When CuCd2GaTe3S [Cm] is calculated with PBEsol, the mixing energy relative to CuCd₂GaTe₄ and CuCd₂GaS₄ in the I4̄2m structure is 19.98 meV per atom.